DFT results

Crystal & Symmetry & Case & Method & Remark & Result \\
\hline
Cu$_{2}$Al$_{3}$ & P$\bar{3}$m1 & off-center Cl on the Cu site & LAK + defect scattering theory & not checked against measurements & direction-averaged residual resistivity per atomic percent in the dilute limit 29.7 μΩ cm per at.% \\
gas-phase reaction CoCl2 + H2 → CoHCl + HCl & - & - & r2SCAN-D4//PBE0-D3(BJ) & not checked against measurements & reaction enthalpy change, ΔH$_{rxn}$ (298 K) 162.2 kJ/mol \\
wurtzite GaN doped with 8.33% Gd on the cation sites & - & (0001) film, -1% epitaxial strain, one Ga$_{44}$Gd$_{4}$N$_{48}$ SQS supercell & r2SCAN+rVV10 & - & theoretical density 6.477 g/cc; effective polar phonon frequency perpendicular to the c axis 544 cm-1; effective polar phonon frequency (∥ c) 508 cm-1 \\
Cu2O(100) with 5.6 bridging OH per nm² (a model of copper's native oxide) & - & reaction Mo(NtBu)2(NMe2)2 → Mo(NtBu)2(NMe2)* + NMe2* (with further changes of bonds; Mo(NtBu)2(NMe2)2 = bis(tert-butylimido)bis(dimethylamido)molybdenum), 1.43 nm² cell, gas at 10 Pa & transition-state theory on r2SCAN+rVV10 & this method missed its lab check on sticking probabilities; a lower path may exist; with estimated vibrations & log10 of the pre-exponential factor for the reaction from the adsorbed state in s⁻¹ at 250 °C 10.8; log k (base 10, k in s⁻¹) for the surface reaction from the adsorbed state at 250 °C 1.6 \\
zinc-blende BP & F-43m & Cl on P's site, charge +2 & r²SCAN & - & off-centre shift of chlorine relative to the lattice site 0.00 Å \\
monoclinic (P21/c) HfO2 with La on 3.12% of the cation sites, Gd on 3.12% of the cation sites and compensating vacancies on 1.56% of the O sites & - & stress-free, one quasi-random Hf30LaGdO63 cell & r2SCAN+rVV10 & not checked against measurements & tr(ε$_{∞}$)/3 4.56 \\
hydroxylated monoclinic ZrO2(-111), with 4.5 bridging OH per nm² & - & inhibitor layer of ethanol (bound by EtOH + OH* → C2H5O* + H2O), 1.33 nm² cell & rev-vdW-DF2//r2SCAN+rVV10 & r2SCAN+rVV10 missed its lab check on layers' densities and losses & reaction energy per added molecule from 0 to 0.8 per nm² -0.17 eV; reaction energy per added molecule from 0.8 to 1.5 per nm² -0.17 eV; reaction energy per added molecule from 1.5 to 2.3 per nm² -0.19 eV; reaction energy per added molecule from 2.3 to 3 per nm² -0.19 eV; reaction energy per added molecule from 3 to 3.8 per nm² -0.18 eV; reaction energy per added molecule from 3.8 to 4.5 per nm² -0.12 eV \\
sinoite (disilicon dinitride oxide) & - & manganese in an interstitial position ($\mathrm{Mn_{i}}$), Δμ$_{i}$ = 0 for all elements, relative to the elemental phases & rev-vdW-DF2 with HSE06 band edges & a lower state may be missing; not checked against measurements & ΔH$_{f}$ (E$_{F}$ = E$_{VBM}$ + E$_{g}$/2) 3.21 eV; favored charge state for the Fermi level at the gap center 1 e \\
tBuNH2 adsorbed on bare Cu(111) & - & adsorbed without dissociation, 1.14/nm² & r2SCAN+rVV10 & - & net Bader charge of the adsorbate 0.08 e; change in surface work function due to the adsorbate -1.36 eV \\
silver & Fm$\bar{3}$m & Cl atom adsorption on the (111) surface, (557) vicinal, no reconstruction, ⟨110⟩/{100} steps, terrace width 14.1 Å, Cl at step sites 8.6 Å apart along the edge, coordination: 2 Ag_edge & RPBE on rescaled PBEsol geometries & not checked against measurements & relative energy ΔE with respect to the most favorable terrace site -0.20 eV \\
gaseous TiF(NH2)⁻ & - & doublet, anion of: amidofluorotitanium & r2SCAN-D4//ωB97X-D3(BJ) & - & ΔE$_{el}$(doublet → quartet) 0.18 eV \\
C & Fd-3m & B migration by the interstitial mechanism, path: the lowest for long-range travel, charge -1 & GGA-PBEsol & the same calculation in r2SCAN missed its lab check & pressure derivative of the migration barrier, dE_m/dP -0.7 Å³; dE_m/dε for in-plane biaxial strain, (001) plane (ε > 0 in tension, min. over orientations) -249 meV/%; biaxial strain sensitivity of the activation energy for migration, (001) plane, tension positive, signed maximum over orientations 213 meV/%; (∂E$_{m}$/∂ε)_min over orientations, uniaxial stress along [110], tension positive -151 meV/%; (∂E$_{m}$/∂ε)_max over orientations, uniaxial stress along [110], tension positive 194 meV/% \\
a-InZnO (In:Zn = 1:1) & - & In atom (bonded to 6 O; 3.39 Å from the defect) at an O vacancy holding two H (charge 0; as two H on metals; the missing O was bonded to 4 In; nearest metals In at 2.1 Å, In at 2.1 Å, In at 2.3 Å, In at 2.5 Å and In at 3.5 Å) & r²SCAN & not checked against measurements; a learned potential made the glass; includes a lasting rearrangement of the glass; with the core hole its sign may differ & initial-state chemical shift of the In 1s binding energy from its mean in the defect-free film 0.10 eV; initial-state ΔBE(In 1s) vs. the same atom without the defect 0.31 eV \\
Ru$_{2}$Si & Pnma & oxygen-for-silicon substitution ($\mathrm{O_{Si}}$) & r²SCAN & - & point-defect relaxation volume from a 192-site supercell calculation -2.3 Å³; minimum interatomic distance between the defect atom and Ru 2.06 Å; off-center displacement of the O defect atom 0.61 Å; Bader charge of the O defect atom -0.93 e \\
gas-phase dissociative ionization e⁻ + AlH2(SiMe3) → AlH(SiMe3) + H⁺ + 2 e⁻ & - & - & r2SCAN-D4//ωB97X-D3(BJ) & not checked against measurements & 0 K thermochemical threshold energy 16.91 eV \\
bare W(110) & - & reaction C6H6 → C6H5* + H* (by C-H scission), 1.13 nm² cell & RPBE//r2SCAN+rVV10 & r2SCAN+rVV10 missed its lab check on barriers & activation barrier from the adsorbed state 0.89 eV; TS energy relative to separated reactants -0.05 eV \\